Calculated properties

Q: What does rev-vdW-DF2 give for atomic Si adsorbed on Si-terminated TaSi2(10-12) precovered with 11.8 Si per nm² (surface cell area 1.53 nm²) (remark: the surface itself rearranges)?
A: The shortest bond between an Si atom of the adsorbate and an Si atom of the surface is 2.37 Å.

Task: estimate the PBE0-D4//rev-vdW-DF2 result for solid Zn4(C5H9O2)4(Et)4 (C5H9O2 has SMILES [O-]CC1CCCO1) (molecular crystal, space group I41/a, Z = 2 in the primitive cell) (remark: the same calculation in rev-vdW-DF2 missed its lab check on differences between like compounds; melting and decomposition are ignored; this method overstates metal-organics' vapor pressures, on average over tenfold).
Answer: decadic logarithm of the saturation pressure p_sat in Pa at 25 °C -7.1, decadic logarithm of the saturation pressure p_sat in Pa at 175 °C 1.6, decadic logarithm of the saturation pressure p_sat in Pa at 225 °C 3.4, decadic logarithm of the saturation pressure p_sat in Pa at 275 °C 4.9 and temperature at which the vapour pressure of the solid reaches 1 Torr 461 K

Q: What does harmonic transition-state theory on r²SCAN+rVV10//rev-vdW-DF2 give for the decomposition of CH2CHCHC* into CHCHCHC* and H* over Si/Ti-terminated TiSi2(131) in the C54 phase (lattice constants ordered a < b < c) (remark: the same calculation in rev-vdW-DF2 missed its lab check on barriers; the barrier may be far too high, as the path may not begin at the reactant's lowest pose)?
A: The log10 of the forward rate constant in s⁻¹ at 200 °C is 2.4, the log10 of the forward rate constant in s⁻¹ at 300 °C is 4.2, the log10 of the forward rate constant in s⁻¹ at 400 °C is 5.5 and the common logarithm of the rate constant of the back reaction in s⁻¹ per site, at 300 °C and unit coverages is 2.9.

Q: What does binary-encounter-Bethe (BEB) theory on G0W0 levels//ωB97X-D3(BJ) give for gaseous RhClBr (name: bromochlororhodium) (remark: not checked against measurements)?
A: The Maxwellian electron-impact ionization rate coefficient at T_e = 2 eV is 3.7e-16 m³/s, the Maxwellian electron-impact ionization rate coefficient at T_e = 3 eV is 3.2e-15 m³/s, the Maxwellian electron-impact ionization rate coefficient at T_e = 5 eV is 2e-14 m³/s and the Maxwellian electron-impact ionization rate coefficient at T_e = 10 eV is 1e-13 m³/s.

Task: estimate the RPBE//r²SCAN+rVV10 result for the reaction Me* + H* → CH4 (ligand's removal by adsorbed hydrogen; following CH4 → Me* + H*) on bare Pt(111) (1.07 nm² cell) (remark: not checked against measurements; its electronic state is in doubt).
Answer: reaction energy with products at infinite separation -0.34 eV, ΔE_r to the adsorbed product state, prior to desorption -0.19 eV and desorption energy E_des (gaseous product) -0.15 eV

Task: estimate the B3LYP-D4/C-PCM result for the first transition state in the aqueous cleavage of the Sn-O bond of Sn(OH)2F-OSn(OH)3 (a cluster model of SnO2) by HF2⁻ (3 further explicit waters, etchant at 1 mol/L, a path on which the metal first binds the new group; at this point: Sn-F forms and H transfer).
Answer: Sn–O distance to the leaving group 2.123 Å, imaginary frequency magnitude 57 cm⁻¹, forming Sn–F bond distance 3.156 Å and ∠(forming bond, bond to LG) 91 deg

Task: estimate the ωB97X-D3(BJ) result for the gas-phase ligand exchange SiH3N(CH3)2 + SiF4 → SiH2FN(CH3)2 + SiHF3.
Answer: reaction entropy ΔS_r (298 K, 1 bar) 9.1 J/(mol K) and change in zero-point energy on reaction 3.3 kJ mol⁻¹

Q: What does r2SCAN give for Ag_Al in luzonite Ga3AlAs4 (atomically ordered alloy) (remark: this charge state isn't settled)?
A: The closest silver–arsenic distance, charge state 0 is 2.51 Å and the displacement of Ag from the lattice site in charge state 0 is 0.08 Å.

Task: estimate the HSE06 result for Sc_Sb in rhombohedral diantimony tritelluride (μ_i = μ_i(pure element) for every species) (remark: an unsure finite-size correction; a hybrid suits this metal reservoir poorly; not checked against measurements).
Answer: defect formation energy at mid-gap -3.31 eV, thermodynamically stable charge state at E_F = E_VBM + E_g/2 0.00 e and formation energy in the 0 charge state with the Fermi level at the valence band maximum -3.31 eV

Q: What does HSE06 on r²SCAN+rVV10 geometries give for the polar Pca2₁ phase of ZrO2 with 6.25 cat.% La and 3.12 cat.% Mo (stress-free, single Zr29La2MoO64 special quasirandom structure, collective polarization reversal through the Pbcm intermediate with oxygen crossing the cation planes) (remark: not checked against measurements)?
A: The polarization switching barrier is 152.9 meV per formula unit.

Q: What does r2SCAN give for a single B atom inserted into amorphous Ru50Ta50 (in one cell, at the most stable site, with nearby atoms Ru 2.08, Ru 2.14, Ru 2.18, Ta 2.31, Ru 2.50, Ta 2.59, Ta 2.61, Ta 2.67 Å away) (remark: a learned potential made the glass)?
A: The atoms-in-molecules (AIM) net charge on the B atom is -0.59 e, the approximate partial atomic volume of boron is 4.9 Å³ and the largest displacement magnitude among host atoms (on Ru) is 0.22 Å.

Q: What does r²SCAN+rVV10 give for a shorted capacitor of tetragonal (P4mm) PbTiO3 (001) between Pt(001) electrodes (17 cation planes thick, ending in TiO2, fcc Pt strained to fit the film, abrupt single-domain model, with Al in place of all the outermost cations at its top interface, polarized toward the top interface, reached by spontaneous reversal from the opposite polarity) (remark: not checked against measurements)?
A: The out-of-plane strain at the film centre with respect to bulk constrained to the same in-plane lattice is -2.0 % and the mean cation–anion relative polar displacement along the plane normal in the bulk is 0.41 Å.

Q: What does r2SCAN give for Mn at the bcc Mo Σ5(001) twist boundary (substitutional at Mo site, 1.01 solute atoms/nm²) (remark: the functionals differ on the solute's moment)?
A: The magnetic moment of the Mn solute is 2.83 Bohr magnetons.

Task: estimate the LAK on r²SCAN geometries result for a Zn atom (bonded to 4 O; to 5 O without the defect; 3.72 Å from the defect) at interstitial H (charge +1; as a hydroxyl; nearest metals Zn at 2.4 Å, In at 2.5 Å, Zn at 2.5 Å, In at 2.6 Å and Zn at 2.7 Å) in amorphous indium gallium zinc oxide with an atomic ratio of In:Ga:Zn = 1:1:4 (remark: such values missed their lab check; a learned potential made the glass; includes a lasting rearrangement of the glass).
Answer: ⁶⁷Zn quadrupole coupling C_Q (eQV_zz/h) 22.9 MHz

Task: estimate the r2SCAN result for an In atom (bonded to 6 O; 2.48 Å from the defect) at interstitial H (charge -1; as a hydroxyl; nearest metals In at 2.5 Å, Zn at 2.5 Å, In at 2.6 Å, In at 2.7 Å and In at 3.0 Å) in In-Zn-O in the amorphous phase (In:Zn at. ratio 2:1) (remark: such values missed their lab check, which had only other elements; a learned potential made the glass; it may ionize in a larger cell; metals trap two of the electrons, and in HSE06 such forms are almost never as stable as charge +1).
Answer: nuclear quadrupole interaction constant C_Q(¹¹⁵In) 225 MHz and η_Q 0.85

Q: What does PBEsol ΔSCF on r²SCAN+rVV10 geometries give for an N atom (in C6H18HfN3; bonded to 2 C and Hf; one of 3 alike) of the adsorbed product of the step Ge-H* + Hf(NMe2)4 → Ge-Hf(NMe2)3* + HNMe2 on Ge(111), with one H on each top Ge atom (coverage 0.80 per nm²) (remark: not checked against measurements; the product may have lower forms)?
A: The shift of the nitrogen 1s binding energy from that of nitrogen bonded to 2 C and one Hf in tetrakis(dimethylamino)hafnium vapour is 0.06 eV.

Q: What does B3LYP-D4/C-PCM give for the aqueous cleavage of the Si-F bond of Si(OH)3-F by water (1 further explicit water, in pure water, associative path) (remark: this method missed its lab check)?
A: The Gibbs free energy rise ΔG (25 °C, between the two barrier-defining points of ωB97M-V) is 95.3 kJ mol⁻¹.

Task: estimate the DD-r²SCAN result for Zr on Si's site next to interstitial H in α-quartz SiO2 [P3221] (net spin 1 μB at charge 0 and 0 μB at charge -1, in a metastable form at charge -1) (remark: one charge is never the lowest (negative U)).
Answer: configuration-coordinate difference ΔQ between the q = 0 and q = -1 equilibrium geometries 11.10 amu^½ Å and largest single-atom relaxation between charge states 0 and -1 1.44 Å

Task: estimate the r2SCAN result for an O atom (bonded to 1 Ga and 2 Zn; 3.27 Å from the defect) at an O vacancy (charge 0; the missing O was bonded to 2 Ga and 1 Zn; nearest metals Zn at 1.4 Å, Ga at 1.7 Å, Ga at 3.0 Å, Ga at 3.1 Å and Ga at 3.4 Å) in amorphous Ga-Zn oxide (Ga:Zn = 1:1) (remark: not checked against measurements; a learned potential made the glass; with the core hole its sign may differ).
Answer: initial-state O 1s core-level shift (CLS) from the mean O binding energy in the defect-free film 0.03 eV and initial-state O 1s core-level binding energy shift relative to the same atom in the defect-free structure 0.04 eV

Task: estimate the r²SCAN on HSE06 geometries result for the Hf_In–Mg_In center in cubic diindium trioxide (charge +1, spin 1/2, on the In site with 6 O at a mean 2.18 Å and the In site with 6 O at a mean 2.19 Å, about C1 symmetry, nucleus: In with 5 O at 2.09 to 2.19 Å, 2.58 Å from the atom with the most spin) (remark: the isotropic part lacks core polarization).
Answer: isotropic part of the ¹¹⁵In hyperfine interaction -200 MHz and ¹¹⁵In dipolar hyperfine coupling T (A∥ = A_iso + 2T) 1.55 MHz

Task: estimate the rev-vdW-DF2 result for a bilayer of GaSe-type Ga2SeTe (Se-Ga-Ga-Te from the bottom) in AbbA AccA stacking (stacking notation starts at the bottom, capitals mark anions) (remark: not checked against measurements; sensitive to the choice of valence shells).
Answer: energy referenced to the AbbA BaaB stacking configuration 74.38 meV per unit cell and d_int (distance between the layers' facing atomic planes) 4.026 Å

Task: estimate the PBEsol on HSE06 geometries result for the F_O–V_O center in α-quartz germanium(IV) oxide [P3121] (charge 0, spin 1/2, about C1 symmetry, nucleus: F with 1 Ge at 1.73 Å, part of the defect, 3.17 Å from the atom with the most spin) (remark: this charge is never the stable one; in a test radical the isotropic part was over 25% off the all-electron value).
Answer: isotropic ¹⁹F hyperfine coupling constant 22.9 MHz and anisotropic hf coupling A_aniso of ¹⁹F (A∥ = A_iso + 2A_aniso) 4.10 MHz

Task: estimate the PBEsol on HSE06 geometries result for N on O's site next to S on O's site in monoclinic HfO2 [P21/c] (charge 0, spin 1/2, on the O site with 4 Hf at a mean 2.20 Å and the O site with 3 Hf at a mean 2.08 Å, about C1 symmetry, nucleus: Hf with 6 O at 2.04 to 2.27 Å and 1 S at 2.43 Å, 4.15 Å from the atom with the most spin) (remark: this charge is never the stable one).
Answer: net unpaired spin inside the atomic Voronoi polyhedron 0.013 electrons

Q: What does HSE06 give for Rh_i in 4H-carborundum (4H polytype, charge +2, spin 1/2, about Cs symmetry, nucleus: C with 4 Si at 1.91 to 2.01 Å and 1 Rh at 2.20 Å, 2.2 Å from the atom with the most spin, mean of 2 alike)?
A: The A(¹³C) principal value (smallest in magnitude) is 7.06 MHz, the A(¹³C) principal value (second largest in magnitude) is 7.15 MHz, the largest-magnitude principal value of the ¹³C hyperfine tensor is 13.3 MHz and the core-polarization correction to the ¹³C Fermi-contact hyperfine coupling is -0.83 MHz.